With r2SCAN+rVV10, we obtain for AgNiPCl in R3m a ⟨v_F⟩ of 2.293 10⁵ m/s.
Calculations on Hf2ZrSi3O12 in P1 with WC (remark: doubtful) yield an orientationally averaged effective hole mass (harmonic average) of 2.301 mₑ.
With MACE-MPA-0 (machine-learned potential), we obtain for NbN in Fm-3m (remark: without LO-TO splitting) an ω_max(Γ) of 363 1/cm.
With PBE+D3(BJ), we obtain for Ca6Sb3Br2Cl in P31m (remark: doubtful) an electron band mass of 0.33 mₑ.